Calculated properties

Calculations on the etch step (*Si)2(*SiF)SiF + NF3(g) → (*Si)(*SiF)SiF2 + *Si(NF2) (NF3 breaking the Si-Si back bond) on F-terminated Si(100)-(2×1) (one F per dimer atom) (1.18 nm² cell) with rev-vdW-DF2//r²SCAN+rVV10 (remark: not checked against measurements) yield an adsorption energy before reaction (negative if bound) of -0.18 eV and a reaction energy (from the separated reactants to the product, at the best site found) of -2.15 eV. Calculations on Asᵢ in GaAlSb₂ (P-4m2) (an ordered alloy) with DD-RSH-CAM (remark: a lower state may be missing; spin-orbit coupling matters here, and is left out; this method missed its lab check) yield a transition level above valence band (+1/-1) of 0.51 eV and a transition level below conduction band (+1/-1) of 0.65 eV. With DFT (r2SCAN), we obtain for Bᵢ in wurtzite BeO (charge +3) a distance from B to O (the 4th nearest O) of 1.55 Å and a stretching force constant between B and O (the 4th nearest O) of 4.1 eV/Å². Calculations on near-interfacial oxygen vacancy in the HfO₂/Ge(001) system (1.2 Å into the amorphous HfO2 from interface 1, the upper (001) face of Ge against HfO2, at a site bonded to 1 Ge + 1 Hf) with hybrid DFT (HSE06) (remark: one site in one model) yield a net spin moment (charge state +1) of 1 μB, a shortest distance across the vacancy, Ge-Hf (charge state +1) of 3.45 Å and a largest Hirshfeld spin of one atom, on Ge (charge state +1) of 0.24 μB. With PBE0-D3(BJ)//ωB97X-D3(BJ), we obtain for the reactant complex of the gas-phase protolysis Ti(N(CH3)2)3Cp + CH3OH → Ti(N(CH3)2)2(CH3O)Cp + HN(CH3)2 (singlet) (remark: not checked against measurements) an enthalpy at 298 K relative to the separated reactants of -29.1 kJ/mol. With DFT (PBEsol), we obtain for the V_Os–Cᵢ center in OsSi (Pm-3m) (remark: not checked against measurements) a formation energy relative to that of C's most stable site (extreme Os-rich limit, where a native defect costs no energy) of 2.60 eV, a formation energy relative to that of C's most stable site (extreme Si-rich limit, where a native defect costs no energy) of 0.00 eV and a formation energy relative to that of C's most stable site (chemical potentials midway between their two extremes) of 0.31 eV. With HSE06 on r²SCAN geometries, we obtain for an O atom (bonded to 4 In; 3.15 Å from the defect) at an O vacancy (charge +2; the missing O was bonded to 3 In; nearest metals In at 2.1 Å, In at 2.1 Å, In at 2.7 Å, Zn at 3.0 Å and In at 3.8 Å) in indium zinc oxide (amorphous, 5 In per 1 Zn) (remark: such values missed their lab check; a learned potential made the glass) a quadrupole coupling C_Q of ¹⁷O of 3.61 MHz. With PBEsol on r²SCAN+rVV10 geometries, we obtain for a shorted capacitor of polar (Pca21) Hf0.5Zr0.5O2 (001) between Ta-ended TaN(111) electrodes (8 cation planes thick, ordered alloy, rock-salt TaN strained to fit the film, abrupt single-domain model, polarization counted from cubic fluorite, with 1/2 H added for each outermost cation at its top interface, polarized toward the top interface) (remark: not checked against measurements; an electrode reconstructed; an electrode reconstructed in the reference capacitor) a shift of the top interface's electron barrier from the stoichiometric interface's of -0.72 eV. Calculations on the V_In–N_P center in zinc-blende InP (charge -3, C3v symmetry, atom: the defect's N, with 3 In as neighbours) with DFT (r2SCAN) yield a single-atom (Einstein) wavenumber (stiffest axis, with all other atoms held) of 562 cm-1, a single-atom (Einstein) wavenumber (middle axis, with all other atoms held) of 562 cm-1 and a single-atom (Einstein) wavenumber (softest axis, with all other atoms held) of 196 cm-1. With HSE06 on r²SCAN geometries, we obtain for an In atom (bonded to 6 O; 3.35 Å from the defect) at interstitial H (charge -1; as a hydroxyl; nearest metals Ga at 2.2 Å, Ga at 2.7 Å, Ga at 2.7 Å, Ga at 2.8 Å and In at 3.0 Å) in amorphous mixed oxide of indium, gallium and zinc in the atomic proportions 1:4:1 (remark: such values missed their lab check, which had only other elements; a learned potential made the glass; metals trap two of the electrons, and in HSE06 such forms are almost never as stable as charge +1; includes a lasting rearrangement of the glass) a quadrupole coupling C_Q of ¹¹⁵In of 142 MHz. With HSE06-D3(BJ)//r²SCAN+rVV10 with a CCSD(T) cluster correction, we obtain for the reaction O-SiH2(NHtBu)* + HCOOH → O-SiH2(O2CH)* + tBuNH2 (co-reactant's ligand exchange; following O-H* + SiH2(NHtBu)2 → O-SiH2(NHtBu)* + tBuNH2; the grafted Si is bonded to one O of the surface) on α-cristobalite SiO₂(101) slab with 4.9 single Si–OH groups per square nanometer of surface (1.63 nm² cell) (remark: r2SCAN+rVV10 missed its lab check on barriers; a barrierless path may exist; a higher saddle may lie on the way; a lower path may exist; the by-product is still bonded; the saddle covers only a later part of the step; the saddle covers only part of the step) a reverse barrier (from the adsorbed products) of 0.03 eV. With LC-ωPBE-D3(BJ)/SMD//B3LYP-D4, we obtain for Si–Si bond scission by OH⁻ in water for the silicon model cluster SiF₃–SiH(SiH₃)₂ (3 further explicit waters, etchant at 1 mol/L, associative path) (remark: this method missed its lab check; in ωB97M-V/SMD it lies below a neighboring minimum, so is no barrier from that side) a Gibbs energy of the third transition state relative to the separated reactants (H transfer, 25 °C) of -12.3 kJ/mol and a Gibbs energy of the fourth transition state relative to the separated reactants (H transfer, 25 °C) of -6.1 kJ/mol. With ωB97X-D3(BJ), we obtain for the TS of the gas-phase ligand exchange Sn(CH₃)₄ + SiH₃N(CH₃)₂ → Sn(N(CH₃)₂)(CH₃)₃ + SiH₃CH₃ (singlet path) a Sn-C distance (breaking bond) of 2.52 Å, a Sn-C Mayer bond order (breaking bond) of 0.47, a Si-N distance (breaking bond) of 1.84 Å, a Si-N Mayer bond order (breaking bond) of 0.73, a Sn-N distance (forming bond) of 2.21 Å and a Sn-N Mayer bond order (forming bond) of 0.43. Calculations on P21/c-phase Hf₀.₅Zr₀.₅O₂ with an uncompensated oxygen-vacancy concentration of 1.56% of oxygen sites (clamped to the polar phase's (001) plane at 0% biaxial strain, in its own lowest orientation, one quasi-random Hf16Zr16O63 cell) with DFT (LDA) (remark: not checked against measurements) yield an energy relative to the polar Pca21 film of -34.0 meV per formula unit. With optB88-vdW//rev-vdW-DF2, we obtain for the reaction Hf(CH3O)(MeCp)(CH3)* → Hf(MeCp)(CH3)* + CH3O* on Si-terminated HfSi(210) (axes b < c < a) (remark: the same calculation in rev-vdW-DF2 missed its lab check) an activation barrier from the adsorbed reactant of 1.32 eV. With rev-vdW-DF2, we obtain for the transition state for diffusion of N into the Si/Ti-terminated Ti5Si3(0001) surface (the most weakly bound atom of an adsorbed layer of 4.2 N atoms/nm² (2 per cell), with the others left on the surface, between its most stable site on the surface and that up to 2.15 Å deep) (remark: a whole plane shifted sideways, so it may depend on the slab's size) a height of N above the clean surface's top atoms of -1.63 Å, a distance from N to the nearest Si of 1.78 Å, a distance from N to the nearest Ti of 1.85 Å, a distance from N to the nearest other N of the layer of 3.18 Å and a Bader charge of N of -1.86 e.